Computed values

Si–Si bond scission by OH⁻ in water for the silicon model cluster Si(OH)3–SiH(SiH3)2, extra explicit waters: 3, etchant: 1 M, mechanism: associative / r2SCAN-D4/SMD//B3LYP-D4 (remark: this method missed its lab check; the change with temperature is unreliable) / log₁₀(k_TST/s⁻¹) per bond (80 °C, [etchant] = 1 M): 4.6
aqueous cleavage of the Si-N bond of Si(NHSiH3)3-NH2 (a cluster model of silicon nitride) by the HO2⁻ anion with its O-O bond intact, extra explicit waters: 3, etchant: 1 M, mechanism: associative / ωB97M-V/C-PCM//B3LYP-D4 (remark: this method missed its lab check; the change with temperature is unreliable; ωB97M-V's Si-N barriers are far below those from measured etch rates) / log₁₀(k_TST/s⁻¹) per bond (80 °C, [etchant] = 1 M): 4.3
reaction of HF with Si(OH)F2–GeH3 (model compound for SiGe) that cleaves the Si–Ge linkage in aqueous solution, extra explicit waters: 3, etchant: 1 M, mechanism: associative / LC-ωPBE-D3(BJ)/SMD//B3LYP-D4 (remark: this method missed its lab check; the change with temperature is unreliable; ωB97M-V's barriers for Ge and SiGe are far above those from measured etch rates) / log₁₀(k_TST/s⁻¹) per bond (80 °C, [etchant] = 1 M): -2.6
reaction of H3PO4 with Si(OH)2F–OSi(OH)3 (model compound for SiO2) that cleaves the Si–O linkage in aqueous solution, extra explicit waters: 4, etchant: 1 M, mechanism: associative / ωB97M-V/C-PCM//B3LYP-D4 (remark: this method missed its lab check; the change with temperature is unreliable) / log₁₀(k_TST/s⁻¹) per bond (80 °C, [etchant] = 1 M): 0.9 / log₁₀(k_TST/s⁻¹) per bond (160 °C, [etchant] = 1 M): 0.7
Si–Si cleavage step in silicon wet etching by aqueous OH⁻ with N(CH3)4⁺ (cluster model SiH2(OH)-SiH3), associative mechanism, 3 additional explicit waters, preformed etchant complex at 1 mol/L / ωB97M-V/C-PCM//B3LYP-D4 (remark: this method missed its lab check; the change with temperature is unreliable) / log10(k_Eyring/s⁻¹) per bond at 80 °C with 1 mol/L pre-associated etchant: 5.3
reaction of H3PO4 with WO2(OH)–OWO2OH (model compound for WO3) that cleaves the W–O linkage in aqueous solution, 1 additional explicit water molecule(s), 1 M etchant, pathway starting with coordination of the new group to the metal / LC-ωPBE-D3(BJ)/SMD//B3LYP-D4 (remark: this method missed its lab check; the change with temperature is unreliable; the metal has fewer neighbors than in many solids, so may react far more easily than its film; the metal may hold too few waters; ωB97M-V's barriers on metals are below measured ones; forms with a further bridge, which can be much lower, were left out) / log₁₀(k_TST/s⁻¹) per bond (80 °C, [etchant] = 1 M): 7.2 / log₁₀(k_TST/s⁻¹) per bond (160 °C, [etchant] = 1 M): 8.4
the aqueous cleavage of the Si-H bond of Si-H on the dimer of a nine-atom cage cut from Si(100) and capped with H (a cluster model of silicon) by water (helped by NH3), 3 further explicit waters, etchant at 1 mol/L, associative path / PBE0-D3(BJ)/SMD//B3LYP-D4 (remark: this method missed its lab check; the change with temperature is unreliable) / log₁₀(k_TST/s⁻¹) per bond (80 °C, [etchant] = 1 M): -3.2
aqueous-phase reaction of NH2O⁻ with GeH(GeH3)(OH)-GeH3 (Ge cluster model) that breaks the Ge-Ge bond, extra explicit waters: 3, etchant: 1 M, mechanism: associative / ωB97M-V/C-PCM//B3LYP-D4 (remark: this method missed its lab check; the change with temperature is unreliable; ωB97M-V's barriers for Ge and SiGe are far above those from measured etch rates) / log₁₀(k_TST/s⁻¹) per bond (80 °C, [etchant] = 1 M): 2.5